IrTe2Br (R3m, No. 160) was studied in HSE06, where its calculated minimum direct energy gap equals 1.83 eV, its calculated band gap with SOC equals 0.50 eV and its calculated smallest direct gap including spin–orbit coupling (SOC) equals 1.42 eV. Within r²SCAN, Hf6FeZn2 (P-62m, No. 189) is found to have a V/N of 19.1 Å³ per atom. Within r²SCAN shifted to the HSE06 gap, CdPtF6 (P-31c) is found to have a refractive index at 589 nm (E ⊥ c) of 1.70 and a refractive index along the c axis at 589 nm of 1.72. YInS2 (R3m, No. 160) was studied in r²SCAN+rVV10, where its energy above the convex hull equals 84 meV atom⁻¹, its cohesive energy per atom equals 4.90 eV atom⁻¹ and its crystal density equals 4.37 g/cc. Within r²SCAN+rVV10 shifted to the HSE06 gap, Cs2ZrBr4F2 (C2/m, No. 12) is found to have a refractive index (589 nm, 51° from c) of 1.71, a 589 nm refractive index along an indicatrix axis inclined at 38° to a of 1.88 and a refractive index nb at 589 nm of 1.88. Within r²SCAN+rVV10 shifted to the HSE06 gap, Na3TlIn2Br6 (C2/m, No. 12) is found to have a refractive index nb at 589 nm of 2.10, a 589 nm refractive index along an indicatrix axis inclined at 51° to a of 2.10 and a refractive index (589 nm, 33° from c) of 2.17. ScZnGaSi (Pmmm, No. 47) was studied in r²SCAN, where its elastic modulus c44 equals 49.5 GPa, its elastic modulus c55 equals 34.8 GPa and its elastic modulus c66 equals 48.0 GPa. RhIr3 (I4/mmm, No. 139) was studied in r²SCAN, where its electronic DOS at the Fermi energy equals 0.92 per eV per atom. FeSbO2Br (P21) was studied in r²SCAN+U+rVV10, where its effective mass of electrons equals 12.00 m_0. Within r²SCAN+U, Ac3Al2VO9 (P-3m1, No. 164) is found to have an effective hole mass parallel to the ab plane of 6.5 m_0 and a mh* (∥ c) of 10 m_0. Within r²SCAN, ZnO (P3m1) is found to have a mean Bader basin volume V_Bader of Zn of 10.5 Å^3 and a mean Bader basin volume V_Bader of O of 13.1 Å^3. Ca2RuZnN (P4/mmm) was studied in r²SCAN, where its electronic DOS at the Fermi energy equals 0.44 per eV per atom. Within r²SCAN, MgIrPdZn (F-43m) is found to have a formation enthalpy of -0.46 eV atom⁻¹. Within r²SCAN, ScMg4Cu5 (P4/mmm) is found to have a L* (CIELAB colour) of 87, an a* value of 0.00, a b* (CIELAB color) of 2 and a C* of 2. Within r²SCAN, Ni2PdSn4 (R-3m, No. 166) is found to have a mean Bader basin volume V_Bader of Ni of 14.6 Å^3, a mean Bader basin volume V_Bader of Pd of 20.0 Å^3 and a mean Bader basin volume V_Bader of Sn of 21.1 Å^3. Within r²SCAN+rVV10, MgSiF6·6H2O (P2_1/c, No. 14) is found to have a hole band mass in a direction inclined at 11° to [001] of 8.0 m_0 and a hole effective mass mh* at 11° from the (100) normal of 39 m_0. Cs2AgHgCl6 (I4/mmm, No. 139) was studied in r²SCAN+rVV10, where its K/μ equals 1.75, its longitudinal sound velocity vL equals 2.92 km s⁻¹, its shear wave velocity equals 1.66 km s⁻¹, its average sound velocity equals 1.85 km s⁻¹, its ΘD equals 179 K and its lower limit of lattice thermal conductivity equals 0.37 W/(m·K). VRh6Ir2 (C2/m, No. 12) was studied in r²SCAN, where its electronic DOS at the Fermi energy equals 0.94 per eV per atom. BaSn3As3 (R-3, No. 148) was studied in r²SCAN+rVV10, where its electric field gradient Vzz at As equals -5.68 ×10²¹ V/m², its ηQ(As) equals 0.72, its magnitude of the As quadrupole coupling constant equals 42.7 MHz and its highest pure quadrupole resonance frequency of arsenic equals 23.1 MHz. C13H15Fe2O6PS2 (P-1) was studied in r²SCAN+rVV10, where its energy above the convex hull equals 259 meV atom⁻¹, its cohesive energy per atom equals 4.78 eV atom⁻¹ and its crystal density equals 1.88 g/cc. Within r²SCAN, Y5Fe2Bi (I4/mcm) is found to have a per-atom electron population of the occupied Y(4d) states of 2.1, an occupied Y 4d band centre relative to EF of -1.63 eV, a per-atom electron population of the occupied Fe(3d) states of 6.7, an occupied Fe 3d band centre relative to EF of -2.49 eV, a per-atom electron population of the occupied Bi(6s) states of 1.6 and an occupied Bi 6s band centre relative to EF of -11.43 eV. TaMoIr6 (P4/mmm, No. 123) was studied in r²SCAN, where its per-atom electron population of the occupied Ta(5d) states equals 3.9, its occupied Ta 5d band centre relative to EF equals -4.14 eV, its per-atom electron population of the occupied Mo(4d) states equals 5.1, its occupied Mo 4d band centre relative to EF equals -4.03 eV, its per-atom electron population of the occupied Ir(5d) states equals 7.8 and its occupied Ir 5d band centre relative to EF equals -3.96 eV. Ca2AgAu (Pmc2_1, No. 26) was studied in r²SCAN (remark: metallic, and in good metals electrons carry most of the heat), where its K/μ equals 2.40, its longitudinal sound velocity vL equals 3.41 km s⁻¹, its shear wave velocity equals 1.76 km s⁻¹, its average sound velocity equals 1.97 km s⁻¹, its ΘD equals 199 K and its lower limit of lattice thermal conductivity equals 0.44 W/(m·K). K2VPN4 (I-4) was studied in r²SCAN, where its formation enthalpy equals -0.87 eV atom⁻¹. Within r²SCAN, FePd8Ga2 (C2/m, No. 12) is found to have a per-atom electron population of the occupied Ga(4p) states of 2.0 and an occupied Ga 4p band centre relative to EF of -3.95 eV. Within r²SCAN shifted to the HSE06 gap, K2LiGaAs2 (Cmce, No. 64) is found to have a refractive index in the long-wavelength limit of 2.73, an ε∞ of 7.45, a RI at 589 nm of 3.27, a birefringence Δn at long wavelengths of 0.213, a Δn at 589 nm of 0.232 and a direct absorption onset at α = 1 μm⁻¹ of 1.69 eV. Within r²SCAN, Rb3Cd4F12 (Im-3m) is found to have a plasma frequency of 1.81 eV, an RMS Fermi velocity of 2.63 ×10⁵ m/s and a ρλ of 39.9 ×10⁻¹⁶ Ω m². Within r²SCAN, SrAg2In6 (P4/mmm) is found to have a 450 nm reflectance of 81 %, a 550 nm reflectance of 82 %, a 633 nm reflectance of 82 % and a 650 nm reflectance of 82 %. Within r²SCAN, YZnPO (P4/nmm, No. 129) is found to have a calculated minimum direct energy gap of 1.62 eV. La6Si2Bi (Immm, No. 71) was studied in r²SCAN, where its N(EF) with SOC equals 0.70 per eV per atom. Within r²SCAN, Ca2NiRhSb2 (Ibam, No. 72) is found to have a net spin moment of 0.00 μ_B/atom. CsPtSn2 (Cmcm, No. 63) was studied in r²SCAN, where its mean Bader basin volume V_Bader of Cs equals 37.6 Å^3, its mean Bader basin volume V_Bader of Pt equals 28.3 Å^3 and its mean Bader basin volume V_Bader of Sn equals 29.9 Å^3.